r2SCAN meta-GGA predicts that ZnNi$_{3}$Ta$_{2}$ (space group P6$_{3}$/mmc, hexagonal) (partner: sapphire(0001)) has a work of adhesion on sapphire(0001) (r2SCAN) of 2.21 J m⁻² and a wetting ratio on sapphire(0001) (r2SCAN) of 0.49.